We ran r²SCAN on bcc Mo(100) under a thin melt-quenched Ta layer (layer of 30 atoms per nm², mean of 2 samples, 159 Å² surface cell) (remark: a learned potential made the layer; the bare face reconstructs in this cell) and found that its average interfacial Mo-Ta bond length (added atoms to substrate) is 2.94 Å. We ran r²SCAN on a Zn atom (bonded to 5 O; to 4 O without the defect; 2.69 Å from the defect) at interstitial H (charge -1; as a hydroxyl; nearest metals Zn at 2.5 Å, In at 2.7 Å, Zn at 2.7 Å, Ga at 3.0 Å and Zn at 3.2 Å) in InGaZnO₄ in a low-density amorphous state at 5.24 g/cm³ (remark: such values missed their lab check; a learned potential made the glass; metals trap two of the electrons, and in HSE06 such forms are almost never as stable as charge +1; includes a lasting rearrangement of the glass) and found that its electric quadrupole interaction constant C_Q(⁶⁷Zn) is -20.1 MHz and its EFG asymmetry parameter η is 0.47. When the band of the bend of CH bonded to two C and Ru (mixed with the C-C stretch of CH bonded to two C and Ru; the 3rd highest in wavenumber of 5 such; 2 modes per cell) at the reacting site after the step O-H* + RuCp2 → O-Ru(C5H5)* + CpH on (101)-oriented alpha-cristobalite SiO₂ with 4.9 Q3 Si-OH surface sites per nm² (1.6 nm² supercell) is calculated with rev-vdW-DF2 (remark: not checked against measurements; the product may have lower forms), the per-cell infrared absorption intensity for light polarized normal to the surface is 1.6 km/mol. We ran rev-vdW-DF2//r2SCAN+rVV10 on acetone adsorbed on bare W(110) (1.13 nm² cell) (remark: this method missed its lab check on desorption; the adsorbed molecule has a nearly broken bond) and found that its adsorption energy for molecular (undissociated) adsorption, negative if favorable is -1.94 eV. When B on Si's site next to S on Si's site in diamond cubic Si (Fd-3m) (charge 0, spin 1/2, about C3v symmetry, nucleus: Si with 4 Si at 2.35 to 2.38 Å, 3.79 Å from the atom with the most spin, mean of 6 alike) is calculated with PBEsol on HSE06 geometries (remark: probably depends on the cell's size; the isotropic part lacks core polarization), the isotropic hyperfine constant a(²⁹Si) is -5.67 MHz and the ²⁹Si dipolar hyperfine coupling T (A∥ = a_iso + 2T) is -0.77 MHz. We ran rev-vdW-DF2 on the surface reaction RhCl₃(ads) + AlCl₂(ads) → AlCl₃(ads) + RhCl₂(ads) on Al/Rh-terminated RhAl(110) (remark: this method missed its lab check; the path may rise further; only an estimate, as no saddle converged) and found that its E_TS − E_IS, with the reactants adsorbed separately as the initial state is 0.36 eV. When the gas-phase DI process [TaF₅]2 + e⁻ → TaF₅ + TaF₅⁺ + 2 e⁻ is calculated with PBE0-D3(BJ)//ωB97X-D3(BJ) (remark: not checked against measurements), the thermochemical onset at 0 K is 14.24 eV. We ran optB88-vdW//r2SCAN+rVV10 on an inhibitor layer of butanethiol (bound by BuSH + OH* → C4H9S* + H2O) on model native oxide of W: a-WO₃, 4.1 OH nm⁻² (1.46 nm² surface unit cell) (remark: r2SCAN+rVV10 missed its lab check on layers' densities and losses; one patch of a glass that a learned potential made; the full layer is unfavourable at 200 °C and 100 Pa; this layer may not form) and found that its θ_sat, until sites run out or further molecules gain over 0.5 eV less than the first is 4.1 molecules per nm².